Simulation summary

We ran DFT-r2SCAN on Lu3 Rh9 Si2 Sn3 in P-62m and found that its net magnetic moment is 0.00 μB per atom.
We ran DFT-r2SCAN on chalcopyrite TlCuSe2 and found that its net magnetic moment is 0.00 μB per atom.
When Cs1 N1 O2 in P3_121 is calculated with r2SCAN+rVV10, the net magnetic moment is 0.00 μB per atom.
When Fe2 O6 Os1 in P-31m is calculated with DFT-r2SCAN, the net magnetic moment is 0.89 μB per atom.
When Cu1 Sn3 Ti5 in P6_3/mcm is calculated with DFT-PBE, the net magnetic moment is 0.00 μB per atom.
We ran DFT-r2SCAN on CsCd4S4Br in P3m1 and found that its net magnetic moment is 0.00 μB per atom.
When Ca1 Mg1 Rh3 Si1 in R-3m is calculated with DFT-r2SCAN, the net magnetic moment is 0.00 μB per atom.
We ran r2SCAN+rVV10 on Br2 Cd1 O4 Pb3 in I-4m2 and found that its net magnetic moment is 0.00 μB per atom.
When YAl2Ge2 in P-3m1 is calculated with DFT-r2SCAN, the net magnetic moment is 0.00 μB per atom.
When Bi1 Br1 Fe1 O3 Tl1 in P4/nmm is calculated with r2SCAN+U+rVV10, the net magnetic moment is 0.00 μB per atom.
We ran r2SCAN+U+rVV10 on Br1 Fe1 I5 Th1 in P1 and found that its net magnetic moment is 0.00 μB per atom.
When KAuI3 in C2/m is calculated with r2SCAN+rVV10, the net magnetic moment is 0.00 μB per atom.